Simulation summary

PBEsol predicts that AuZn5 (Cmmm) has a V/N of 14 Å³ per atom.

r²SCAN predicts that MnTeS2 (R-3m) (-1% biaxial strain in the (0001) plane) (remark: doubtful) has an orbital magnetic moment of the most magnetic element of 0.004 μB, a strain energy E_s of 1.513 meV/atom and a mean in-plane stress (negative in compression) of -1.159 GPa.

PBEsol gives PbRuO3 (Pnma) (at 8 GPa) (remark: doubtful: the cell's symmetry or starting geometry may have kept it from a lower structure) a near-E_F spin polarization of -7.16 % and a largest on-site spin moment of 0.332 μB.

PBEsol predicts that HfMnIrGe (F-43m) (on the lattice of TiMnIrGe) has a bulk modulus B of 339 GPa.